{"formula": "TiNbMoAl", "sg": "P4mm", "case": "(110) surface, 4.6 Å film", "xc": "v2-sregTM", "density of states within about 0.2 eV of the Fermi level [states/eV per atom]": 1.279}
{"formula": "intermetallic Fe3Pt4Ni2", "sg": "C2/m", "xc": "r2SCAN+rVV10", "magnetic moment [μB per atom]": 1.40}
{"formula": "Sc2TeSe", "sg": "P-6m2", "xc": "DFT (LDA)", "density of states within about 0.4 eV of the Fermi level [states/eV per atom]": 0.781}
{"formula": "intermetallic HfCuAl5", "sg": "P4/mmm", "case": "neutral Hf monovacancy (V_Hf), vs. pure elements, 28 atoms/cell", "xc": "r2SCAN-L", "remark": "doubtful: it includes the strain energy of another functional's geometry", "formation energy [eV]": 0.90}
{"formula": "WOI3", "sg": "P42/mnm", "case": "neutral O interstitial, 40-atom cell, from the pure elements", "xc": "DFT (LDA)", "remark": "doubtful: it includes the strain energy of another functional's geometry", "formation energy [eV]": -2.09}
{"formula": "Ti5CrN6", "sg": "C2/m", "case": "Hf substituting for Ti (site 3 of 3), 1 in 15", "xc": "PET-OMat-S (machine-learned potential)", "remark": "not the ground state", "substitution energy [eV]": 0.03}
{"formula": "CdGePAs", "sg": "Cc", "xc": "DFT (r2SCAN)", "hole mass (harmonic mean over directions) [m_e]": 0.116}
{"formula": "Y3CuAg2Al3", "sg": "P-62m", "xc": "PET-MAD-S 1.6 (machine-learned potential)", "formation energy [eV per atom]": -0.49}
{"formula": "Na2HgBr4 (sodium mercury bromide)", "sg": "Cmmm", "case": "neutral Br monovacancy (V_Br) (4-fold site), vs. pure elements, 28 atoms/cell", "xc": "hybrid DFT (HSE06)", "remark": "doubtful: it includes the strain energy of another functional's geometry", "formation energy [eV]": 2.51}
{"formula": "IrCoPbO6", "sg": "P-31m", "xc": "hybrid DFT (HSE06)", "computed band gap [eV]": 0.00}
{"formula": "intermetallic MnIr2Al4", "case": "film with its surfaces parallel to the (0001) planes, ~13 Å thick, indexed on the ordered crystal's axes", "xc": "PBEsol+DMFT", "largest lasting moment of a d shell in the paramagnet [μB]": 3.078, "largest instantaneous moment of a d shell [μB]": 3.303}
{"formula": "TlCdF2Br", "sg": "P4mm", "case": "ultrathin sheet, 3-layer-thick film", "xc": "rev-vdW-DF2", "remark": "doubtful", "work function [eV]": 2.53}
{"formula": "UWB4", "sg": "Cmmm", "case": "neutral U vacancy, 24-atom cell", "xc": "DFT-PBEsol", "mean outward shift of the defect site's first shell of neighbours [Å]": -0.004, "largest shift of a host atom [Å]": 0.063}
{"formula": "MnV4PtC2 (manganese vanadium platinum carbide)", "sg": "Immm", "xc": "AM05", "computed band gap [eV]": 0.00}
{"formula": "intermetallic MnAl(101)", "sg": "I41/amd", "case": "9.9 Å thin film", "xc": "DFT-PBEsol", "computed band gap [eV]": 0.00}
{"formula": "Pd4Si (palladium silicide)", "sg": "P4/nbm", "xc": "DFT-PBEsol", "computed band gap [eV]": 0.00}
{"formula": "Pd5Ag7", "sg": "C2/m", "case": "(100) surface, 6.4 Å film", "xc": "optPBE-vdW", "work function [eV]": 5.04}
{"formula": "stannite-type Cu2HgSiTe4", "case": "Mo at the Cu position (Mo_Cu), 1/8 substitution", "xc": "DFT (r2SCAN)", "remark": "doubtful", "substitution energy [eV]": 2.87}
{"formula": "PbNbO3", "sg": "Pm-3m", "case": "In substituting for Pb, 25% In", "xc": "DFT-PBEsol", "density of states within about 0.4 eV of the Fermi level [states/eV per atom]": 0.288}
{"formula": "ordered Zr0.375Ti0.625N", "sg": "F222", "case": "C at the N position (C_N) (site 2 of 5), 1/16 substitution", "xc": "PET-OMAD-S (machine-learned potential)", "substitution energy [eV]": 1.73}
{"formula": "Mo2S2SeTe", "sg": "P-6m2", "case": "Br substituting for Se, 1 in 6", "xc": "rVV10", "remark": "doubtful", "substitution energy [eV]": 0.87}
{"formula": "Cd2ZnTe3 (cadmium zinc telluride)", "sg": "C2", "xc": "DFT-PBEsol", "lowest optical phonon at the zone centre (negative if imaginary) [cm⁻¹]": 36.29}
{"formula": "TaMnTe2", "case": "neutral Mn vacancy in a sheet, 32-atom cell, from the pure elements", "xc": "hybrid DFT (HSE06)", "remark": "doubtful: it includes the strain energy of another functional's geometry", "formation energy [eV]": -0.92}
{"formula": "Sc2Pt4AlGe (scandium platinum aluminum germanide)", "sg": "Amm2", "case": "(010)-oriented surface, 3.5 Å thin film", "xc": "optB88-vdW", "remark": "doubtful", "density of states within about 0.2 eV of the Fermi level [states/eV per atom]": 0.496}
{"formula": "intermetallic Ti2Co5Cu", "sg": "I4/mmm", "xc": "DFT (r2SCAN)", "remark": "doubtful", "magnetic moment [μB per atom]": 0.46}
{"formula": "intermetallic Ba3Mg4La", "sg": "P4/mmm", "case": "Ca at the La position (Ca_La), 1/4 substitution", "xc": "DFT-PBEsol", "density of states within about 0.4 eV of the Fermi level [states/eV per atom]": 0.994}
{"formula": "ordered Cd0.5Zn0.5S0.75Se0.25", "sg": "Fmm2", "case": "neutral interstitial S (S_i), vs. pure elements, 32 atoms/cell", "xc": "rev-vdW-DF2", "remark": "doubtful: it includes the strain energy of another functional's geometry", "formation energy [eV]": 1.39}
{"formula": "LaPdIn", "sg": "P31m", "case": "neutral Pd vacancy (next to 6 In and 3 La), 27-atom cell", "xc": "r2SCAN+SOC", "density of states within about 0.4 eV of the Fermi level [states/eV per atom]": 0.649}
{"formula": "FrAg2CuTeS", "sg": "Cm", "xc": "DFT-PBEsol", "volume [Å³ per atom]": 33.1}
{"formula": "Ir(311)", "case": "6.9 Å thin film", "xc": "v2-sregTM", "work function [eV]": 5.27, "measured": "Ir (Fm-3m): work function 5.27 eV (thermionic)"}
{"formula": "ordered Sb2AsTe1.5Se0.5", "sg": "Cm", "xc": "DFT (LDA)", "density of states within about 0.4 eV of the Fermi level [states/eV per atom]": 0.232}
{"formula": "intermetallic HfZrIrCo", "sg": "F-43m", "xc": "DFT (r2SCAN)", "remark": "not the ground state", "computed band gap [eV]": 0.00}